Relaxed structures from a DFT study of the gas-phase protolysis Pt(CH3)3Cp + HI → Pt(CH3)2CpI + CH4

They can include metastable forms and fragments. Learned potentials proposed many of the starting structures.

An intermediate (8 C, 15 H, 1 I and 1 Pt atoms, singlet), relaxed in ωB97X-D3(BJ):
25
pbc="F F F"
Pt -0.002 0.055 -0.114
C 1.049 0.827 2.013
H 1.968 1.335 1.706
H 1.16 0.372 3.009
H 0.193 1.51 2.03
C 0.706 1.859 -0.804
H 1.777 1.973 -0.596
H 0.546 1.934 -1.889
H 0.148 2.659 -0.295
C 1.765 -0.651 -0.901
H 1.783 -1.724 -0.671
H 2.611 -0.163 -0.4
H 1.805 -0.452 -1.981
C -1.766 -1.422 0.458
H -1.693 -2.079 1.326
C -2.305 -0.063 0.444
H -2.771 0.437 1.293
C -2.12 0.473 -0.829
H -2.398 1.472 -1.165
C -1.345 -0.501 -1.605
H -1.099 -0.412 -2.664
C -1.266 -1.721 -0.806
H -0.76 -2.646 -1.082
I 1.049 -2.876 2.034
H 0.967 -0.195 1.488
